We ran r²SCAN+rVV10 on C10H14O2 (No. 4) and found that its electron mass (along b) is 9.6 m_e and its electron mass (along a) is 29 m_e.